Computed values

We ran HSE06 on r2SCAN+rVV10 geometries on tetragonal (P42/nmc) ZrO2 with Ba on 6.25% of the cation sites and Nb on 12.5% of the cation sites (stress-free, one quasi-random Zr26Nb4Ba2O64 cell) (remark: not checked against measurements; the tetragonal cell is distorted, and is tetragonal only on average) and found that its computed band gap (counting any defect levels) is 4.4 eV.

We ran DFT (LDA) on a bilayer of H-WSeTe (Se-W-Te from the bottom) in AbA BcB stacking (stacking order: bottom → top, anions: uppercase) (remark: not checked against measurements) and found that its computed band gap is 1.0 eV.

When an antiparallel bilayer of CdI2-type ZnBr2 on PtSe2 in AbC AcB stacking (sites lettered from the bottom, anions in capitals, strained to a common lattice) is calculated with rev-vdW-DF2 with spin-orbit coupling (remark: not checked against measurements), the computed band gap is 1.1 eV.

We ran r2SCAN+rVV10 on polar orthorhombic (Pca21) HfO2 with Ag on 6.25% of the cation sites and compensating vacancies on 4.69% of the O sites (cell and ions relaxed to zero stress, single Hf30Ag2O61 SQS cell) (remark: not checked against measurements) and found that its computed band gap (counting any defect levels) is 2.8 eV.

We ran HSE06 on r2SCAN+rVV10 geometries on wurtzite ZnO with Hf on 2.08% of the cation sites and compensating vacancies on 2.08% of the cation sites (stress-free, one quasi-random Zn46HfO48 cell, lowest unconstrained path found for polarization reversal in 48 formula units) and found that its computed band gap (at the transition state) is 2.4 eV.

When the noncentrosymmetric orthorhombic Pca2₁ polymorph of Hf0.5Zr0.5O2 (film orientation (011), biaxial strain +3%, one Hf16Zr16O64 SQS, switching path: uniform, polar ↔ spacer layer swap) is calculated with HSE06 on r2SCAN+rVV10 geometries, the computed band gap (at the transition state) is 6.1 eV.

When monoclinic (P21/c) ZrO2 where V occupies 6.25% of the cation sites and N occupies 3.12% of the anion sites (cell and ions relaxed to zero stress, single Zr30V2O62N2 SQS cell) is calculated with hybrid DFT (HSE06) (remark: not checked against measurements), the computed band gap (counting any defect levels) is 4.0 eV.

We ran HSE06 on r2SCAN+rVV10 geometries on a bilayer of α-In2Se3-type Al2Te3 (fourfold side up) on α-In2Se3-type Al2Te3 (fourfold side down) in AbBcA BcAaB stacking (sites lettered from the bottom, anions in capitals) (remark: not checked against measurements) and found that its computed band gap is 1.4 eV.

We ran HSE06 on r2SCAN+rVV10 geometries on polar orthorhombic (Pca21) HfO2 with Ba on 6.25% of the cation sites and compensating vacancies on 3.12% of the O sites ((111) film, biaxial strain ε = 0%, one Hf30Ba2O62 quasirandom cell, lowest-lying unconstrained +P to −P path found, 32 f.u.) and found that its computed band gap (at the transition state) is 5.6 eV.

We ran HSE06 on r2SCAN+rVV10 geometries on polar orthorhombic (Pca21) HfO2 with Gd on 6.25% of the cation sites and compensating vacancies on 1.56% of the O sites ((111) film at +1% biaxial strain, one quasi-random Hf30Gd2O63 cell, uniform polarization reversal with the polar and spacer layers swapping roles) (remark: another path to the same state is lower; 4f levels left out) and found that its computed band gap (at the transition state) is 5.1 eV.

When monoclinic (P21/c) Hf0.5Zr0.5O2 with N on 3.12% of the anion sites and F on 3.12% of the anion sites (cell and ions relaxed to zero stress, single Hf16Zr16O60N2F2 SQS cell) is calculated with hybrid DFT (HSE06) (remark: not checked against measurements), the computed band gap (counting any defect levels) is 5.2 eV.

We ran DFT-PBEsol on tetragonal HfO2 in P42/nmc with Al at 3.12% and Sc at 3.12% of the cation sites and O vacancies at 1.56% of the O sites for charge neutrality (cell and ions relaxed to zero stress, single Hf30AlScO63 SQS cell) (remark: not checked against measurements; the tetragonal cell is distorted, and is tetragonal only on average) and found that its computed band gap (counting any defect levels) is 4.3 eV.

When polar orthorhombic (Pca21) HfO2 with Sc on 6.25% of the cation sites and V on 6.25% of the cation sites (stress-free, one quasi-random Hf28Sc2V2O64 cell, uniform polarization reversal with oxygen crossing the cation planes, through Pbcm) is calculated with HSE06 on r2SCAN+rVV10 geometries, the computed band gap (at the transition state) is 3.2 eV.

When ZrO2 with the monoclinic P21/c structure and dual cation substitution by Mg (6.25%) and Mo (6.25%) (cell and ions relaxed to zero stress, single Zr28Mg2Mo2O64 SQS cell) is calculated with DFT-PBEsol (remark: not checked against measurements), the computed band gap (counting any defect levels) is 1.9 eV.

We ran DFT (LDA) on layered hexagonal (held flat) AlN with As on 2.08% of the anion sites (stress-free, Al48N47As cell) (remark: the same calculation in HSE06 missed its lab check) and found that its computed band gap (counting any defect levels) is 3.1 eV.

When a perovskite CaTiO3 supercell of 8 formula units with 2 Ti replaced by Er and 1 O removed (most stable configuration found, fully relaxed cell, P1 symmetry) is calculated with DD-PBE0 on r2SCAN+rVV10 geometries (remark: not checked against measurements; 4f levels left out), the computed band gap is 5.1 eV.

When wurtzite GaN with Li on 2.08% of the cation sites and Ti on 4.17% of the cation sites (stress-free, one quasi-random Ga45Ti2LiN48 cell, lowest unconstrained path found for polarization reversal in 48 formula units) is calculated with HSE06 on r2SCAN+rVV10 geometries, the computed band gap (at the transition state) is 2.9 eV.

We ran HSE06 on r2SCAN+rVV10 geometries on HfO2 in the antipolar Pbca structure, dual-substituted on the cation sublattice with 3.12% Sr and 3.12% Mo (cell and ions relaxed to zero stress, single Hf30SrMoO64 SQS cell) (remark: not checked against measurements) and found that its computed band gap (counting any defect levels) is 3.0 eV.

We ran r2SCAN+rVV10 on a BP/WSSe bilayer with BP on top and WSSe ordered S-W-Se from the bottom, in AbA Ca stacking (stacking sequence read from the bottom up, capital letters denote anions, lattice-matched by strain) (remark: not checked against measurements) and found that its computed band gap is 0.9 eV.

When layered hexagonal GaN doped with 33.3 cat% Lu, held flat (epitaxially strained to the (0001) plane of the wurtzite phase at -1% biaxial strain, single Ga32Lu16N48 SQS) is calculated with HSE06 on r2SCAN+rVV10 geometries (remark: this method missed its lab check), the computed band gap (counting any defect levels) is 2.8 eV.

When perovskite-type SrTiO3 in which neodymium replaces 2 of the strontium atoms and aluminum replaces 2 of the titanium atoms in 8 formula units (one SQS supercell relaxed to zero stress, Cm symmetry) is calculated with DD-PBE0 on r2SCAN+rVV10 geometries (remark: not checked against measurements; 4f levels left out), the computed band gap is 3.5 eV.

When antipolar orthorhombic (Pbca) ZrO2 with Mg on 6.25% of the cation sites and compensating vacancies on 3.12% of the O sites (clamped to the polar phase's (111) plane at +2% biaxial strain, in its own lowest orientation, one quasi-random Zr30Mg2O62 cell) is calculated with DFT (r2SCAN) (remark: not checked against measurements), the computed band gap (counting any defect levels) is 4.0 eV.

When polar orthorhombic (Pca21) HfO2 with Y on 6.25% of the cation sites and compensating vacancies on 1.56% of the O sites ((111) film, biaxial strain ε = +2%, one Hf30Y2O63 quasirandom cell, lowest-lying unconstrained +P to −P path found, 32 f.u.) is calculated with HSE06 on r2SCAN+rVV10 geometries (remark: the saddle is unconfirmed), the computed band gap (at the transition state) is 5.5 eV.

When Hf0.5Zr0.5O2 with the monoclinic P21/c structure and dual cation substitution by Sc (9.38%) and V (9.38%) (cell and ions relaxed to zero stress, single Hf13Zr13Sc3V3O64 SQS cell) is calculated with HSE06 on r2SCAN+rVV10 geometries (remark: not checked against measurements), the computed band gap (counting any defect levels) is 3.3 eV.